Calculated properties

With r²SCAN, we obtain for an indium dopant on a magnesium site (site 2 of 2) in tetragonal ordered MgSn0.5Si0.5As2 in I-4, tetragonal (substitution level 1/10) a lattice constant a of 5.982 Å, a lattice constant c of 11.49 Å, a mean distance from the doped site to its 4 nearest neighbours of 2.684 Å and a change in volume per atom of 0.908 %.